Simulation summary

crystal, symmetry, system, theory, remark, surface formation energy [J/m²]
KGeP, P63mc, (10-11) surface, r2SCAN meta-GGA, may be polar, 0.55